First-principles data

An O atom (bonded to 1 In, 1 Ga and 1 Zn; 2.82 Å from the defect) at an O vacancy (charge 0; the missing O was bonded to 2 In and 1 Zn; nearest metals Zn at 1.7 Å, In at 1.9 Å, In at 2.4 Å, Zn at 2.9 Å and Zn at 3.1 Å) in amorphous InGaZnO4 quenched at 270 K/ps was studied in DFT (r2SCAN) (remark: not checked against measurements; a learned potential made the glass; with the core hole its sign may differ), where its initial-state ΔBE(O 1s) vs. the O mean in the defect-free film equals -0.27 eV and its initial-state O 1s core-level shift (CLS) from the same atom's binding energy in the pristine structure equals 0.03 eV.